First-principles data

Formula, Space group, System, Functional, Remark, Result
C₅FeSe₅, No. 15, "biaxial ε_∥ = +2%, (100) plane", r2SCAN, -, harmonic mean of the directional hole effective masses 1.216 m0
ZnMg₃Cu₄Pd, No. 42, -, r2SCAN, "doubtful: the k-mesh, or the interpolation on it, may be too coarse", average DOS within approximately ±0.2 eV of the Fermi level 0.300 states/eV per atom
K₂SI₃Br₃, No. 42, "biaxial ε_∥ = +2.4%, (001) plane", PBEsol, -, atomic volume 33.9 Å^3/atom
NiPt₅Ge₃, No. 38, -, SevenNet-l3i5 (machine-learned potential), -, bulk modulus K 171 GPa
Ga4TiO8, C2/m, -, PBEsol, -, atomic volume 11.2 Å^3/atom
vanadium digermanide (VGe₂), No. 180, -, r²SCAN+D3(BJ)-ATM, -, atomic volume 14.2 Å^3/atom
C₂₀H₁₂F₂N₄O₄, No. 9, -, HSE06+D3(BJ), "doubtful: the cells may differ in a second way, such as a distortion that only some of them made, so their differences needn't come from the stated change", electron effective mass m* 5.43 m0
CrV₂B₆, No. 191, -, MACE-MPA-0 (machine-learned potential), -, shear modulus (VRH average) 237.0 GPa; Hill Young's modulus E_H 567.7 GPa; c11 691.1 GPa; c12 158.9 GPa; c13 153.7 GPa; c33 524.9 GPa
BaPd3Ge, Imma, -, r2SCAN, -, lattice constant a 5.775 angstrom; lattice constant b 9.393 angstrom; c-axis lattice parameter 8.034 angstrom; crystallographic density D_x 8.066 g/cm3; ⟨d_NN⟩ 2.635 angstrom
InScY₂N₄, No. 5, -, r2SCAN, -, calculated E_g 1.23 eV
LiNbO3-type magnesium titanate, No. 161, +2% biaxial (0001) strain at constant perpendicular cell length, HLE16, doubtful, harmonic mean of the directional hole effective masses 2.950 m0
Au₄NbMg₃, No. 123, "biaxial ε_∥ = +2%, (001) plane", r2SCAN, -, strain along the (001) plane normal -3.056 %
chalcopyrite lithium gallium selenide, -, -, WC, doubtful: it includes the strain energy of another functional's geometry, E_f -0.88 eV/atom
NiPt₃MnRu, No. 99, at 2 gigapascals, MGGAC, doubtful, average DOS within approximately ±0.2 eV of the Fermi level 0.813 states/eV per atom; spin polarization near the Fermi level -33.94 %; largest local spin magnetic moment μ_spin 4.094 Bohr magnetons
W₃Se₄STe, No. 8, at 2 gigapascals, r²SCAN+rVV10, -, calculated smallest direct gap 1.661 eV
TaRh2B4, Immm, -, PBEsol, -, elastic Debye temperature θ_D 623.4 K